compound	space group	theory	maximum polar-mode LO frequency ω_LO [cm-1]
BaPtF6	R-3	DFT (r2SCAN)	613
perovskite CaTcO₃	-	r²SCAN and HSE06	771
MgHgS2	Pna21	DFT (r2SCAN)	391
Sr₃CoIrO₆	C2/c	r²SCAN+U and HSE06	660
RbGeB₃O₇	Pna2₁	DFT (r2SCAN)	1525
Ba2SiSe3S	P21/m	r²SCAN and r²SCAN+rVV10	528
Cu4ZrSe4	I-42m	DFT (r2SCAN)	305
ordered MoSe₁.₅S₀.₅	P6̄m2	r²SCAN and r²SCAN+rVV10	455
RbLuSe₂	R3̄m	r²SCAN and r²SCAN+rVV10	204
AgV2(PO4)(P2O7)	C2/c	r²SCAN+U and HSE06	1239
alpha-SrCr₂O₄	-	r²SCAN+U and HSE06	696
V(CO₃)₂ (vanadium(IV) carbonate)	P2₁/c	r²SCAN+U and HSE06	1664
Na(N₂H₄)₂(BH₄)	Cc	DFT (r2SCAN)	3501
RuAsP	Pmn2₁	DFT (r2SCAN)	464
K₃B₃O₄(OH)₄·2H₂O	Cmc2₁	DFT (r2SCAN)	3509
Cs₂CoS₂	Ibam	r²SCAN+rVV10 and HSE06	329